rhombohedral sodium silver thallium fluoride (Na2AgTlF6) in R3, indium replacing thallium (InTl), on 1 of 4 sublattice sites; r2SCAN+rVV10; energy of substitution -3.22 eV
monoclinic sodium lithium zinc oxide (NaLiZnO2) in C2/m, (100) face, 5.3-Å-thick slab; HISS (remark: doubtful: it includes the strain energy of another functional's geometry); surface energy γ 0.50 J/m^2
Na3AlAs2 in Ibam, Sn substituting for As, 1 in 16; DFT-LDA; M_tot per cell 1 μ_B; maximum site-projected spin moment 0.396 μ_B
tetragonal C1 Hf1 N1 Ti1 in P4mm, zirconium replacing titanium (ZrTi) (next to 5 C and 1 N), on 1 of 12 sublattice sites; DFT (PBEsol); energy of substitution -0.01 eV
Heusler ZrNi2Ga in Fm-3m, (110) surface, 6.4 Å film; hybrid DFT (HSE06) (remark: doubtful); density of electronic states g(E) within roughly 0.2 eV on either side of the Fermi level 0.321 states/eV per atom
tetragonal Ti6MoCu intermetallic in I4/mmm, neutral vacant molybdenum site (VMo), 32-atom host supercell, chemical potentials taken from the elemental phases; hybrid DFT (HSE06) (remark: doubtful: it includes the strain energy of another functional's geometry); formation enthalpy 1.23 eV
monoclinic YAgAl2 intermetallic in C2/m, neutral vacant yttrium site (VY) (20-fold site), 36-atom host supercell, chemical potentials taken from the elemental phases; PET-MAD-S 1.6 (machine-learned potential); formation enthalpy 3.37 eV
tetragonal iron sulfide (Fe3S) in I-4, (100) face, 8.9-Å-thick slab; DFT (PBEsol); density of electronic states g(E) within roughly 0.2 eV on either side of the Fermi level 0.892 states/eV per atom; degree of spin polarisation around E_F -22.44 %; maximum site-projected spin moment 2.543 μ_B
trigonal magnesium cadmium sulfide (MgCd5S6) in P3m1, neutral vacant cadmium site (VCd) (site 3 of 5), 48-site supercell; DD-r2SCANH; calculated max. energy gap near E_F 2.040 eV; calculated occupied-unoccupied gap 0.437 eV; M_tot per cell 2 μ_B; maximum site-projected spin moment 0.419 μ_B
LiSr3Ru2O9 in P-3, neutral H interstitial, 45-atom cell; DFT (r2SCAN); density of electronic states g(E) within roughly 0.4 eV on either side of the Fermi level 0.558 states/eV per atom
monoclinic ZrO2, magnesium replacing zirconium (MgZr), on 1 of 8 sublattice sites; DFT (PBEsol); energy of substitution 7.61 eV
monoclinic Al2 Ga4 N3 P3 in P2, zinc replacing aluminum (ZnAl) (site 1 of 2), on 1 of 8 sublattice sites; hybrid DFT (HSE06); calculated occupied-unoccupied gap 0.000 eV
orthorhombic HfTaNb6 intermetallic in Amm2; DFT (r2SCAN); lattice parameter along the a axis 4.633 Å; b-axis length 6.721 Å; unit-cell parameter c 9.511 Å
monoclinic Mo2 S3 Se5 V2 in Pm; r2SCAN+D3(BJ); lattice parameter along the a axis 5.650 Å; b-axis length 3.255 Å; unit-cell parameter c 12.47 Å
tetragonal lithium platinum fluoride (Li2PtF6) in P4_2/mnm; hybrid DFT (HSE06) (remark: doubtful: it includes the strain energy of another functional's geometry); formation energy -2.25 eV per atom
tetragonal MnGaSn intermetallic in I4/mmm, (001) face, 12.2-Å-thick slab; v2-sregTM; density of electronic states g(E) within roughly 0.2 eV on either side of the Fermi level 0.594 states/eV per atom; degree of spin polarisation around E_F 41.58 %; maximum site-projected spin moment 2.442 μ_B